ScAlN2 in #166, (0001) plane strained biaxially by +1%
functional: DFT-LDA
average electron effective mass: 0.33 m₀

CuPt-ordered InGaAs2
functional: HSE06 hybrid DFT
computed band gap: 0.48 eV
experimental value: Ga0.5In0.5As (alloy): band gap 0.8 eV (polycrystal, 100 K, direct, n = 5e16 to 2.5e18 cm-3, photoconductivity)

ScGaO3 in #140
functional: DFT (PBEsol)
ρ: 5.269 g/cc
mean nearest-neighbour distance: 1.965 Å
a: 5.293 Å
c-axis lattice parameter: 7.321 Å
mean Ga-site bond distance (CN = 6): 1.931 Å

Ta2NbWAl12 in #47, 10 GPa
functional: PET-MAD-S 1.6 (machine-learned potential)
V/N: 14.5 Å3/atom